{"formula": "tetragonal Sc2Cd2Ba3As2O5(105) slab", "sg": "No. 139", "xc": "DFT-r2SCAN", "remark": "may be polar", "E_surf [J/m^2]": 0.9}
{"formula": "tetragonal Pb8Au2Pd6CoZr8(102) slab", "sg": "No. 111", "xc": "DFT-PBEsol", "E_surf [J/m^2]": 1.4}
{"formula": "TiAlSi2C3N", "sg": "P3m1", "case": "(11-20) surface", "xc": "DFT-r2SCAN", "E_surf [J/m^2]": 2.6}
{"formula": "cubic trimanganese silicide(310) slab", "sg": "No. 223", "xc": "DFT-r2SCAN", "E_surf [J/m^2]": 1.6}
{"formula": "orthorhombic AgNi2Y6(110) slab", "sg": "No. 71", "case": "no spin", "xc": "DFT-r2SCAN", "remark": "perhaps lowered by a distortion", "E_surf [J/m^2]": 1.0}
{"formula": "LaMn2Ge2H", "sg": "I4mm", "case": "(116) surface", "xc": "DFT-r2SCAN", "E_surf [J/m^2]": 0.9}
{"formula": "rhombohedral Sn3MnLi2O8(10-11) slab", "sg": "No. 166", "case": "another cut", "xc": "r²SCAN+U", "E_surf [J/m^2]": 0.8}
{"formula": "monoclinic V4Nb4Sr5K3O24(11-1) slab", "sg": "No. 5", "xc": "DFT-r2SCAN", "E_surf [J/m^2]": 1.0}
{"formula": "NbTcO4", "sg": "I41md", "case": "(100) surface", "xc": "DFT-r2SCAN", "E_surf [J/m^2]": 1.2}
{"formula": "triclinic Y13Gd3O24(1-31) slab", "sg": "No. 1", "xc": "DFT-r2SCAN", "E_surf [J/m^2]": 1.1}
{"formula": "cubic Ni24Fe3Ge5(110) slab", "sg": "No. 221", "xc": "DFT-r2SCAN", "E_surf [J/m^2]": 2.2}
{"formula": "orthorhombic lithium thiogallate(012) slab", "sg": "No. 29", "xc": "DFT-r2SCAN", "E_surf [J/m^2]": 0.6}
{"formula": "tetragonal AlNaTe2(110) slab", "sg": "No. 122", "xc": "DFT-r2SCAN", "E_surf [J/m^2]": 0.3}
{"formula": "tetragonal OsFeMn2(212) slab", "sg": "No. 123", "xc": "DFT-r2SCAN", "E_surf [J/m^2]": 2.4}
{"formula": "monoclinic Mn8Nb3Zr(11-2) slab", "sg": "No. 8", "xc": "DFT-r2SCAN", "E_surf [J/m^2]": 2.5}
{"formula": "trigonal GaMn3V2(01-12) slab", "sg": "No. 164", "xc": "DFT-r2SCAN", "E_surf [J/m^2]": 1.9}
{"formula": "tetragonal Sn2CoMnTh(113) slab", "sg": "No. 129", "xc": "DFT-r2SCAN", "E_surf [J/m^2]": 1.1}
{"formula": "monoclinic IrMgPb2O6(100) slab", "sg": "No. 12", "xc": "DFT-r2SCAN", "E_surf [J/m^2]": 0.9}
{"formula": "MnTe6O13", "sg": "R-3", "case": "(11-20) surface", "xc": "r²SCAN+U", "E_surf [J/m^2]": 0.4}
{"formula": "Ca4ScO4N", "sg": "I4/mmm", "case": "(112) surface", "xc": "DFT-r2SCAN", "E_surf [J/m^2]": 0.9}
{"formula": "monoclinic Al2Ge2O7(101) slab", "sg": "No. 10", "xc": "DFT-r2SCAN", "E_surf [J/m^2]": 1.2}
{"formula": "tetragonal PtNbCuS4(121) slab", "sg": "No. 82", "xc": "DFT-r2SCAN", "E_surf [J/m^2]": 0.5}
{"formula": "orthorhombic Cs2XeF6(100) slab", "sg": "No. 64", "xc": "DFT-r2SCAN", "remark": "perhaps lowered by a distortion", "E_surf [J/m^2]": 0.0}
{"formula": "monoclinic AlBrF4(101) slab", "sg": "No. 14", "xc": "DFT-r2SCAN", "E_surf [J/m^2]": 0.4}
{"formula": "tetragonal CuCoFe2(001) slab", "sg": "No. 123", "xc": "DFT-r2SCAN", "E_surf [J/m^2]": 2.1}
{"formula": "La3Pt2Au3Bi", "sg": "P-62m", "case": "(21-31) surface", "xc": "DFT-PBEsol", "E_surf [J/m^2]": 1.0}
{"formula": "Sr2Ta4H13", "sg": "F-43m", "case": "(311) surface", "xc": "DFT-r2SCAN", "remark": "perhaps lowered by a distortion", "E_surf [J/m^2]": 1.1}
{"formula": "Ta2CoB2", "sg": "P4/mbm", "case": "(100) surface", "xc": "DFT-PBEsol", "E_surf [J/m^2]": 3.4}
{"formula": "Sr2Al2SiO7", "sg": "P-421m", "case": "(101) surface", "xc": "DFT-r2SCAN", "E_surf [J/m^2]": 1.1}
{"formula": "monoclinic Ni3FeGe4(111) slab", "sg": "No. 6", "xc": "DFT-PBEsol", "E_surf [J/m^2]": 1.7}
{"formula": "CaCo2N2", "sg": "P-3m1", "case": "(10-11) surface", "xc": "DFT-r2SCAN", "E_surf [J/m^2]": 1.0}
{"formula": "TiV2O4", "sg": "Fd-3m", "case": "(210) surface", "xc": "r²SCAN+U", "E_surf [J/m^2]": 1.7}